Computed values

SnSiO4 (C2221, No. 20), (110) surface, d_slab = 10.2 Å by HSE06@PBE -> calculated minimum vertical band gap 4.496 eV
stishovite (SiO2) (P42/mnm, No. 136), (110) surface, d_slab = 8.9 Å by PBEsol -> IP 7.74 eV [experimental value: SiO2 (amorphous): ionisation energy 9.4 eV]